{"formula": "AlAs", "case": "P_Al defect, charge +2, defect conc. 1E20 cm-3, w/o free-carrier scattering", "xc": "PBEsol (partly with r2SCAN force constants) + T-matrix and Boltzmann transport", "remark": "the same calculation in r2SCAN missed its lab check on dopants that give free carriers", "mean phonon-defect scattering rate τ⁻¹ at 0.5 THz from the mass perturbation VM alone [ns⁻¹]": 5.7e-05, "mean phonon-defect scattering rate τ⁻¹ at 1 THz from the mass perturbation VM alone [ns⁻¹]": 0.0011, "mean phonon-defect scattering rate τ⁻¹ at 1.5 THz from the mass perturbation VM alone [ns⁻¹]": 0.0073, "mean phonon-defect scattering rate τ⁻¹ at 2 THz from the mass perturbation VM alone [ns⁻¹]": 0.046, "mean phonon-defect scattering rate τ⁻¹ at 3 THz from the mass perturbation VM alone [ns⁻¹]": 0.27, "mean phonon-defect scattering rate τ⁻¹ at 4 THz from the mass perturbation VM alone [ns⁻¹]": 0.23}